Computed values

r²SCAN predicts that an O atom (bonded to 3 In and 1 Zn; 2.99 Å from the defect) at an O vacancy holding one H (charge -1; as H on metal; the missing O was bonded to 3 In; nearest metals In at 1.8 Å, In at 2.0 Å, In at 3.0 Å, In at 3.5 Å and Zn at 3.5 Å) in amorphous ternary oxide containing indium and zinc in a mole ratio of 2 to 1 (remark: such values missed their lab check; a learned potential made the glass; it may ionize in a larger cell; metals trap two of the electrons, and in HSE06 such forms are almost never as stable as charge +1; includes a lasting rearrangement of the glass) has a quadrupole coupling C_Q of ¹⁷O of 2.45 MHz and a field-gradient asymmetry η of 0.52. transition-state theory with Eckart tunneling on ωB97M-V//ωB97X-D3(BJ) gives the gas-phase ligand exchange Ni(acac)2 + Al(CH3)2Cl → Ni(acac)Cl + Al(acac)(CH3)2 (acac: acetylacetonate) (remark: not checked against measurements; in ωB97M-V at 300 °C it's limited by collisions, so only an upper bound; a ground state's spin is unsure; overstated, as the saddle lies below the reactants) a log10 of the reaction probability per collision (100 °C, high-pressure limit) of 0.0, a log10 of the reaction probability per collision (200 °C, high-pressure limit) of 0.0, a log10 of the reaction probability per collision (300 °C, high-pressure limit) of -0.3 and a log10 of the reaction probability per collision (400 °C, high-pressure limit) of -1.1. transition-state theory on RPBE with r2SCAN+rVV10's prefactor predicts that a stepped Cu(100) surface with a single In adatom at a close-packed step (remark: the same calculation in r2SCAN+rVV10 missed its lab check on barriers; only a scale, as the barrier is under 3 kT) has a rate per path of hopping along the step's foot (250 °C) of 1.3e+11 s⁻¹ and a rate per path of hopping along the step's foot (400 °C) of 2.3e+11 s⁻¹. PBE0-D3(BJ)//ωB97X-D3(BJ) gives the gas-phase dissociative ionization e⁻ + MnCp(CO)2(NCMe) → MnCp(CO)2 + MeCN⁺ + 2 e⁻ (NCMe: acetonitrile) (remark: not checked against measurements; the double hybrid and the other functionals disagree; a ground state's spin is unsure) a thermochemical threshold energy at 0 K of 12.86 eV. ωB97M-V//ωB97X-D3(BJ) predicts that the product complex of the gas-phase ligand exchange VOCl3 + Al(C2H5)3 → VO(C2H5)Cl2 + Al(C2H5)2Cl (singlet) (remark: not checked against measurements) has an enthalpy at 298 K relative to the separated reactants of -150.8 kJ/mol. PBEsol ΔSCF on r2SCAN+rVV10 geometries gives a surface O atom (bonded to H and 2 Hf; donating an H bond to O; 0.2 Å above the adsorbate-free surface's top heavy atom) beside reacted H2O (split into OH (on Hf) and H (on O)) on bare amorphous HfO2 (coverage 0.84 per nm²) (remark: its lab check passed, but had no case like this; one small patch, and a learned potential made the glass; other products may be lower) a core-level O 1s binding energy (from the vacuum level of the adsorbate-free surface, calibrated to one measured line) of 537.03 eV and a core-level O 1s binding-energy shift (relative to the substrate's own line) of 1.26 eV. LAK on r2SCAN geometries predicts that an O atom (bonded to 3 Ga; 3.83 Å from the defect) at an O vacancy holding two H (charge +2; as one H on metal and a hydroxyl; the missing O was bonded to 3 Ga; nearest metals Ga at 1.8 Å, Ga at 1.9 Å, Ga at 2.3 Å, Ga at 3.0 Å and Ga at 3.7 Å) in amorphous Ga2O3 (a-Ga2O3) (remark: such values missed their lab check; a learned potential made the glass) has a quadrupole coupling C_Q of ¹⁷O of 5.18 MHz. r²SCAN gives a Zn atom (bonded to 4 O; 3.70 Å from the defect) at an O vacancy (charge +2; the missing O was bonded to 2 Ga and 2 Zn; nearest metals Zn at 2.1 Å, Ga at 2.5 Å, Zn at 2.5 Å, Ga at 3.3 Å and Ga at 3.3 Å) in In-Ga-Zn oxide (amorphous, 1:3:6 metal atomic ratio) (remark: not checked against measurements; a learned potential made the glass; includes a lasting rearrangement of the glass; without the cell's charged background, about 0.2 eV higher per unit of positive charge; with the core hole its sign may differ) an initial-state Zn 1s binding-energy shift (relative to its element's mean in the defect-free film) of -0.21 eV and an initial-state Zn 1s binding-energy shift (relative to the same atom without the defect) of -0.18 eV. r²SCAN predicts that an O atom (bonded to 1 Ga and 2 Zn; 3.29 Å from the defect) at an O vacancy (charge 0; the missing O was bonded to 1 Ga and 2 Zn; nearest metals Zn at 1.6 Å, Ga at 1.6 Å, Zn at 2.1 Å, Zn at 3.3 Å and Ga at 3.3 Å) in amorphous In-Ga-Zn oxide (In:Ga:Zn = 1:1:2) (remark: such values missed their lab check; a learned potential made the glass; includes a lasting rearrangement of the glass) has a quadrupole coupling C_Q of ¹⁷O of 4.83 MHz and a field-gradient asymmetry η of 0.23. PBE0-D3(BJ)//ωB97X-D3(BJ) gives the gas-phase dissociative ionization e⁻ + WCl5(NHtBu) → WCl5 + NHtBu⁺ (rearranged) + 2 e⁻ (remark: not checked against measurements) a thermochemical threshold energy at 0 K of 7.11 eV. ωB97M-V//r2SCAN+rVV10 with a CCSD(T) cluster correction gives the reaction S-H* + SiH3(NiPr2) → S-SiH3* + HNiPr2 (first ligand exchange) on Ge(100)-(2×1), with one SH and one H on each dimer, and every SH on the same side of the row (1.28 nm² cell) (remark: not checked against measurements) an adsorption energy before reaction (negative if bound) of -0.65 eV, a reaction energy (from the separated reactants to the separated products) of -0.54 eV, a reaction energy (from the separated reactants to the adsorbed products, before desorption) of -1.05 eV and a desorption energy of the gaseous product of 0.50 eV. r2SCAN+rVV10 predicts that initially bare rutile SnO2(110), after adsorbing 4.7 HF per nm² (1.29 nm² cell) (remark: sensitive to the slab's thickness) has a mean Bader charge before the modification (surface O bonded to 1 H of the added atoms) of -1.22 e, a mean Bader charge after the modification (surface O bonded to 1 H of the added atoms) of -1.26 e, a mean length of the intact back bonds to Sn before the modification (surface O bonded to 1 H of the added atoms) of 1.978 Å and a mean length of the intact back bonds to Sn after the modification (surface O bonded to 1 H of the added atoms) of 2.098 Å.